hybrid DFT (HSE06) gives the (V_O + Y_Hf) complex in ordered Hf₀.₅Zr₀.₅O₂ [Pc] (polar orthorhombic phase, Hf and Zr in alternate (001) planes, charge 0, spin 1/2, on the O site with 2 Hf and 1 Zr at a mean 2.11 Å, about C1 symmetry, nucleus: Y with 7 O at 2.21 to 3.02 Å, part of the defect, 3.8 Å from the atom with the most spin) (remark: the isotropic part lacks core polarization) an yttrium-89 principal hyperfine coupling closest to zero of -61.3 MHz, an intermediate-magnitude principal component of A(⁸⁹Y) of -61.8 MHz and a ⁸⁹Y principal hyperfine coupling constant (largest in magnitude) of -79.2 MHz.